Computed values

According to r2SCAN+rVV10, the reaction SiCl3CH3(g) → SiCl2CH3* + Cl* (dissociative adsorption) at two neighbouring atoms of a step's edge (bare Si and bare Si) on otherwise hydrogen-terminated 4H-SiC(000-1) surface with steps one bilayer high (2.62 nm² simulation cell) (remark: a structure isn't fully relaxed) has a ZPE shift of the forward reaction barrier, from the adsorbed state of -0.02 eV. According to r2SCAN+rVV10 on r2SCAN geometries, the recoil ejection of Cl from the surface of Cl-modified TiN(100) (2.8 Cl nm⁻² added to the bare surface) (PKA: outermost Cl with 1 Cl–Ti bond to the surface, direction: outward normal, cell: 0.71 nm², temperature: 0 K) (remark: not checked against measurements) has a neutral Cl removal energy at frozen geometry of 4.50 eV. According to transition-state theory on optB88-vdW//r2SCAN+rVV10, the reaction O-H* + MoCl5 → O-MoCl4* + HCl at a full inhibitor layer of butanethiol (bound by BuSH + OH* → C4H9S* + H2O; 4.1 per nm²), less one molecule per cell, on amorphous MoO3 with 4.1 OH/nm² (model of the native oxide on Mo) (surface cell area 1.46 nm², p = 10 Pa) (remark: not checked against measurements; from a constrained structure, not a true saddle; one patch of a glass that a learned potential made; the products lie above the transition state; with estimated vibrations) has a log₁₀ of the net reaction rate per surface site (s⁻¹) at 250 °C, side reactions ignored of 4.1, a log₁₀ of the net reaction rate per surface site (s⁻¹) at 400 °C, side reactions ignored of 3.8 and a log₁₀ of the net reaction rate per surface site (s⁻¹) at 550 °C, side reactions ignored of 3.2. At the r2SCAN on HSE06 geometries level, fluorine incorporated on the oxygen sublattice (F_O) in monoclinic zirconium dioxide (charge 0, spin 1/2, on the O site with 3 Zr at a mean 2.09 Å, about C1 symmetry, nucleus: Zr with 7 O at 2.06 to 2.29 Å, 5.73 Å from the atom with the most spin) (remark: not checked against measurements) shows a ⁹¹Zr quadrupole coupling constant CQ of -24.1 MHz. According to rev-vdW-DF2, CH3N(CH)CH2 adsorbed on the Cu(111) surface has a nearest-neighbour C_ads–Cu_surf distance of 1.97 Å and a longest carbon-nitrogen bond length in the adsorbate of 1.46 Å. According to ωB97M-V//ωB97X-D3(BJ), the gas-phase dissociative ionization e⁻ + Hf(MeCp)(NMe2) → Hf(MeCp) + NMe2⁺ + 2 e⁻ (remark: not checked against measurements; a ground state's spin is unsure; spin-contaminated; the ion is taken intact, though it has a lower isomer) has a thermodynamic energy threshold E_thr at 0 K of 12.68 eV. According to r2SCAN+rVV10, O3 precursor or reactant on an unpassivated α-Al2O3(0001) surface (molecular adsorption, coverage 0.73 nm⁻²) has a q_ads (Bader, net) of -0.38 e and a vacuum energy level shift on adsorption of -0.05 eV. At the hybrid DFT (HSE06) level, Si-site Mo in free-standing MoSi2N4 single layer (remark: a charge is only barely stable; such values missed their lab check) shows an acceptor ionization energy (0/-) of 2.27 eV, a (0/-) CTL below the CBM of 0.01 eV and a (0/-1) charge transition level relative to the vacuum level of -3.52 eV.